Computed values

Q: What does HSE06 give for a vacant O site with 2 additional H near the a-SiO2/a-InGaZnO4 interface (model #2) (0.4 Å into the a-SiO2 from interface 1) (remark: one site in one model; includes a wider rearrangement of the stack; the passivant doesn't stay bonded at the defect; binding against interstitial H probably comes from the glass's unlike sites, not an attraction; an unsure charge correction; its depth differs with its charge; not checked against measurements)?
A: The binding energy, positive = bound, referenced to 2 separate H interstitial atoms 5.0 Å into the amorphous SiO2, at E_F = E_mid(a-InGaZnO4) is 1.70 eV.